Within ωB97M-V/SMD//B3LYP-D4 with no outer waters, aqueous [TaO(H3SiO4)(OH)3(H2O)]⁻ (distorted octahedral, singlet, ligand bound by 1 O, protonated at O ×3; ligand, in any protonation state: silicate) is found to have a Ta–O(ligand) Wiberg bond index of 0.63, a WBI for the terminal Ta–oxo bond of 1.64, a lowest Ta–hydroxide bond order (Wiberg) of 0.59, a largest Ta–O(hydroxo) Wiberg bond index of 0.77 and a WBI(Ta–OH₂) of 0.17.

[Ta(H₃SiO₄)(OH)₄(H₂O)](aq) (distorted octahedral, singlet, ligand bound by 1 O, protonated at O ×3; ligand, in any protonation state: silicate) was studied in ωB97M-V/SMD//B3LYP-D4 with no outer waters, where its Ta–O(ligand) Wiberg bond index equals 0.74, its lowest Ta–hydroxide bond order (Wiberg) equals 0.73, its largest Ta–O(hydroxo) Wiberg bond index equals 0.95 and its WBI(Ta–OH₂) equals 0.27.